Computed values

mBEEF gives a neutral Ti vacancy (V$_\text{Ti}$) in trigonal TiPtTe$_4$ (P-3m1) (24 atoms/cell) an electronic density of states near the Fermi level (within about 0.4 eV) of 0.408 states/eV per atom.